Simulation summary

Calculations on amorphous Zr68P19Si8Pt5 with r2SCAN meta-GGA (remark: a learned potential made the glass; the density missed its lab check) yield a tensile modulus of 101.457 GPa, a mean coordination by solid-angle shells of 11.763 and a mean bond length by solid-angle shells of 3.053 Å.
Calculations on monoclinic Co2Ni5Pd2 [C2/m] with r²SCAN with spin–orbit coupling yield an anisotropy constant K of 0.13 MJ/m³, a magnetocrystalline anisotropy energy of 0.012 meV per magnetic atom, a magnetocrystalline anisotropy field μ₀H_A of 0.35 T, a magnetic hardness parameter κ of 0.44 and a theoretical limit of the magnetic energy product (BH)_max of 160 kJ/m³.